Simulation summary

Within hybrid DFT (HSE06), interstitial F near the Si4O5N2/Si(001) interface (0.6 Å inside a-Si4O5N2 from interface 2, Si coordination number 1 (q = +1) and 1 (q = -1)) (remark: one site in one model; includes a wider rearrangement of the stack; its rebonding leaves an atom further out short of a bond; this method missed its lab check; includes rebonding) is found to have a vertical (Franck–Condon) transition level from charge state 0 to +1, above E_V of Si of 0.48 eV, a Franck-Condon shift in the final state of the 0 → +1 charge transition of 0.20 eV and an offset ΔQ of the potential energy minima in the configuration coordinate diagram, +1/0 of 4.0 amu^½ Å.
an N vacancy near the interface of Si2N2O on Si(001) (4.3 Å into the amorphous Si2N2O from interface 1, at a site bonded to 3 Si) was studied in hybrid DFT (HSE06) (remark: one site in one model; this method missed its lab check; includes rebonding), where its vertical (Franck–Condon) transition level from charge state -1 to 0, above E_V of Si equals 0.10 eV, its Franck-Condon shift in the final state of the -1 → 0 charge transition equals 0.94 eV and its offset ΔQ of the potential energy minima in the configuration coordinate diagram, 0/-1 equals 2.8 amu^½ Å.